DFT results

Q: What does harmonic transition-state theory on r2SCAN+rVV10//rev-vdW-DF2 give for the reaction AlH3Cl* + MoO2Cl* → MoHO2Cl* + AlH2Cl* on Mo(110) (remark: the same calculation in rev-vdW-DF2 missed its lab check on barriers; the barrier may be far too high, as the path may not begin at the reactant's lowest pose; the path may not begin at the reactant's pose; only an estimate, as no saddle converged)?
A: The log10 kb (s⁻¹ per site, unit coverages) at 300 °C is -0.9.

Task: estimate the harmonic transition-state theory on RPBE//rev-vdW-DF2 result for CCN_ads → C2_ads + N_ads on silicon-terminated tetragonal MoSi2(112) (remark: the surface itself rearranges; a much lower path may exist).
Answer: log10 kb (s⁻¹ per site, unit coverages) at 300 °C 0.1

Task: estimate the harmonic transition-state theory on rev-vdW-DF2 result for the surface reaction Ru(C2H5)Cl(CO)3(ads) + H(ads) → RuCl(CO)3(ads) + C2H6(ads) on Ru(0001) (remark: this method missed its lab check on barriers).
Answer: log10 kb (s⁻¹ per site, unit coverages) at 300 °C -1.4